Calculated properties

Crystal  Space group  System  experimental value  Method  Theoretical E<sub>g</sub> (direct) [eV]
Mg2 O3 Zn1  P-3m1  -  -  r²SCAN+D4  3.925
Re3S4Cl  P-1  sheet, 1 layer  -  HSE06@PBE  2.261
matlockite-type bismuthyl iodide  -  free-standing 2D crystal, number of layers: 3  bulk BiOI (P4/nmm): smallest direct gap = 1.94 eV (298 K, optical absorption)  HSE06@PBE  2.672
3C-gallium(III) phosphide(110) slab  -  9.6 Å thick film  bulk GaP (zincblende, F-43m): smallest direct gap = 2.78 eV (300 K)  DFT (PBEsol)  1.612